Crystal & Case & Functional & Remark & Result \\
\hline
gas-phase reaction SiI2(CH3)2 → SiI(CH3)2 + I & - & RPBE//PBE0-D3(BJ) & - & enthalpy of reaction at 298 K 272.4 kJ/mol \\
Zr(NO$_{3}$)$_{4}$ crystal & hypothetical molecular crystal built by substitution into the Ti analogue's structure, P21/c, 4 f.u. per primitive cell & rev-vdW-DF2 & this method missed its lab check on differences between like compounds; this functional's sublimation energies depend on the pseudopotentials & vibrationless sublimation energy Δ$_{sub}$E at 0 K 83.4 kJ/mol; Δ$_{sub}$H at 298 K 78.0 kJ/mol; ΔE (crystal → unrelaxed gas-phase molecules) 86.6 kJ/mol; ΔE$_{intra}$ (crystal conformation → relaxed gas-phase conformation) -3.2 kJ/mol \\
substitutional nitrogen impurity (N_O) in low-density (5.53 g cm⁻³) amorphous InGaZnO$_{4}$ & O site, original bond lengths Zn–O 1.82 Å, Ga–O 1.90 Å, In–O 2.21 and 2.49 Å & r2SCAN & a learned potential made the glass; not checked against measurements, and a related check on crystals missed; a single hole may be bound too weakly; one site in one model & (0/−) thermodynamic transition level below the conduction band edge 0.89 eV; (0/−) thermodynamic transition level above the valence band edge 0.36 eV \\
Mg-substituted polar orthorhombic Hf$_{0.5}$Zr$_{0.5}$O$_{2}$ with Mg on 3.12% of cation sites and 1.56% of the O sites vacant to compensate it & (001) film, biaxial strain ε = +2%, one Zr$_{16}$Hf$_{15}$MgO$_{63}$ quasirandom cell, lowest-lying unconstrained +P to −P path found, 32 f.u. & HSE06 on r2SCAN+rVV10 geometries & - & theoretical E$_{gap}$ (at the transition state) 5.3 eV \\